Simulation summary

1. TaNbV2O10 (Pm): DFT-r2SCAN (remark: doubtful) average electron effective mass 2.57 m₀
2. trigonal ordered Ga₀.₅Al₀.₅N (P3m1): GLLB-SC average electron effective mass 0.27 m₀
3. 15R-zinc(II) sulfide (R3m), -3% (0001) biaxial strain: DFT (LDA) average electron effective mass 0.16 m₀; vs experiment: unstrained ZnS (hexagonal (C6v)): electron mass 0.28 m_e (single crystal)
4. hexagonal ZrSiC₂ (P6₃mc): DFT-r2SCAN average electron effective mass 0.51 m₀
5. monoclinic HfTi₂SiO₈ (Pm), uniaxially strained by +3% along [010], zero transverse strain: DFT (LDA) (remark: doubtful: the differences between the cells may be largely numerical noise or rounding) average electron effective mass 1.11 m₀
6. GeSi2N4 (P21/m): GFN1-xTB (tight binding) average electron effective mass 0.98 m₀
7. orthorhombic KBiZr₂O₆ (Amm2): DFT-PBEsol average electron effective mass 1.01 m₀
8. orthorhombic Hf₂ZrTiO₈ (Pmm2), at 4.5 gigapascals: DFT-r2SCAN (remark: doubtful) average electron effective mass 2.86 m₀
9. orthorhombic Ba₂TiPbO₆ (Amm2): TPSS average electron effective mass 0.54 m₀
10. orthorhombic KO₃Cl (Pnma): DFT-PBE average electron effective mass 3.37 m₀
11. tetragonal La₃ScAl₂O₉ (P4/mmm): DFT-PBEsol average electron effective mass 0.57 m₀
12. wurtzite boron nitride, uniaxial strain ε = +3% along [0001]: DFT-r2SCAN average electron effective mass 0.41 m₀